Computed values

MgO (Fm-3m, #225), Mg-site Co, charge 0, spin 3/2, about D2h symmetry, nucleus: Co with 6 O at 2.12 to 2.13 Å, part of the defect and with the most spin by PBEsol on HSE06 geometries (remark: not checked against measurements; a mean over unlike nuclei or directions; another electronic state than HSE06's) => quadrupolar coupling constant C_Q of ⁵⁹Co -70.7 MHz